- Cu (Fm$\bar{3}$m), Mo_Cu + B_i defect complex, supercell size: 108 sites: RPBE on rescaled r²SCAN geometries (remark: not checked against measurements; the lone B has another site of nearly the same energy; only an order of magnitude, with no vibrational entropy) log10 of the equilibrium association constant K = [XY]/([X][Y]) in dilute solution at 100 °C (pair and free-solute concentrations per host atom) 10.7, log10 of the equilibrium association constant K = [XY]/([X][Y]) in dilute solution at 400 °C (pair and free-solute concentrations per host atom) 6.3